Calculated properties

Formula, Case, Functional, Remark, Result
interstitial hydrogen in amorphous indium gallium zinc oxide (In:Ga:Zn = 1:2:1), "mean over samples, Fermi level at the conduction band minimum, against ½H2", DD-PBE0, a learned potential made the glass; not checked against measurements, "E_form (q = +1, most stable site) -0.44 eV; ΔE_f(q = -1) at the lowest-energy site, with q = -1 limited to the hydride -0.03 eV"
an O vacancy in amorphous In-Ga oxide (In:Ga = 1:5), "180-atom sample no. 1, Fermi level at the conduction band minimum, against ½O2", r²SCAN, a learned potential made the glass; not checked against measurements, "E_form (q = +2, most stable site) 2.62 eV; E_form (q = 0, most stable site) 3.09 eV"
interstitial H in amorphous InGaZnO4 (cooled at 3 K/ps), "168-atom sample no. 5, Fermi level at the conduction band minimum, against ½H2", r²SCAN, a learned potential made the glass; not checked against measurements; includes a lasting rearrangement of the glass, "formation energy at the energetically preferred site for a hydroxyl beside a pair of trapped electrons, net charge -1 0.67 eV"
interstitial hydrogen in amorphous indium gallium zinc oxide (In:Ga:Zn = 2:1:3), "162-atom sample no. 7, Fermi level at the conduction band minimum, against ½H2", HSE06 (relaxed in HSE06), a learned potential made the glass; not checked against measurements, "E_form (q = +1, most stable site) -0.99 eV; ΔE_f(q = -1) at the lowest-energy site, with q = -1 limited to the hydride 0.57 eV"
a-In-Zn-O (In:Zn = 1:5) containing an H_i defect, "150-atom sample no. 5, Fermi level at the conduction band minimum, against ½H2", DD-PBE0, a learned potential made the glass; not checked against measurements, "E_form (q = +1, most stable site) -0.69 eV; ΔE_f(q = -1) at the lowest-energy site, with q = -1 limited to the hydride 0.45 eV"
oxygen vacancy in amorphous In–Zn–O (In:Zn = 2:1), "mean over samples, Fermi level at the conduction band minimum, against ½O2", HSE06, a learned potential made the glass; not checked against measurements, "E_form (q = +2, most stable site) 1.22 eV; E_form (q = 0, most stable site) 2.30 eV"
interstitial hydrogen in amorphous indium gallium zinc oxide (In:Ga:Zn = 10:1:1), "177-atom sample no. 5, Fermi level at the conduction band minimum, against ½H2", r²SCAN, a learned potential made the glass; not checked against measurements, "E_form (q = +1, most stable site) -1.71 eV; ΔE_f(q = -1) at the lowest-energy site, with q = -1 limited to the hydride 1.17 eV"
interstitial H in amorphous Ga-Zn oxide (Ga:Zn = 1:5), "150-atom sample no. 7, Fermi level at the conduction band minimum, against ½H2", HISS, a learned potential made the glass; not checked against measurements, "E_form (q = +1, most stable site) -0.76 eV; ΔE_f(q = -1) at the lowest-energy site, with q = -1 limited to the hydride -0.16 eV"
oxygen vacancy in amorphous In–Ga–O (In:Ga = 1:2), "180-atom sample no. 7, Fermi level at the conduction band minimum, against ½O2", DD-PBE0, a learned potential made the glass; not checked against measurements, "E_form (q = +2, most stable site) 2.80 eV; E_form (q = 0, most stable site) 2.47 eV"
interstitial hydrogen in amorphous indium gallium zinc oxide (In:Ga:Zn = 3:1:2), "168-atom sample no. 2, Fermi level at the conduction band minimum, against ½H2", DD-PBE0, a learned potential made the glass; not checked against measurements, "E_form (q = +1, most stable site) -1.15 eV; ΔE_f(q = -1) at the lowest-energy site, with q = -1 limited to the hydride 0.24 eV"
interstitial H in amorphous In-Ga-Zn oxide (In:Ga:Zn = 3:1:1), "168-atom sample no. 3, Fermi level at the conduction band minimum, against ½H2", HSE06 (relaxed in HSE06), a learned potential made the glass; not checked against measurements, "E_form (q = +1, most stable site) -1.30 eV; ΔE_f(q = -1) at the lowest-energy site, with q = -1 limited to the hydride 1.16 eV"
interstitial hydrogen in amorphous indium gallium zinc oxide (In:Ga:Zn = 2:1:1), "171-atom sample no. 5, Fermi level at the conduction band minimum, against ½H2", HSE06, a learned potential made the glass; not checked against measurements; includes a lasting rearrangement of the glass, "formation energy at the energetically preferred site for a hydroxyl beside a pair of trapped electrons, net charge -1 0.05 eV"
oxygen vacancy in amorphous In–Ga–Zn–O (In:Ga:Zn = 1:3:2), "168-atom sample no. 1, Fermi level at the conduction band minimum, against ½O2", r²SCAN, a learned potential made the glass; not checked against measurements, "E_form (q = 0, most stable site) 3.04 eV"
oxygen vacancy in amorphous In–Zn–O (In:Zn = 5:1), "174-atom sample no. 1, Fermi level at the conduction band minimum, against ½O2", HSE06, a learned potential made the glass; not checked against measurements, "E_form (q = +2, most stable site) 1.14 eV; E_form (q = 0, most stable site) 1.98 eV"
a-In2O3 with interstitial H, "180-atom sample no. 2, Fermi level at the conduction band minimum, against ½H2", HSE06, a learned potential made the glass; not checked against measurements, "E_form (q = +1, most stable site) -1.83 eV; ΔE_f(q = -1) at the lowest-energy site, with q = -1 limited to the hydride 1.11 eV"
a-Ga2O3 with interstitial H, "180-atom sample no. 5, Fermi level at the conduction band minimum, against ½H2", r²SCAN, a learned potential made the glass; not checked against measurements; includes a lasting rearrangement of the glass, "formation energy at the energetically preferred site for a hydroxyl beside a pair of trapped electrons, net charge -1 -0.31 eV"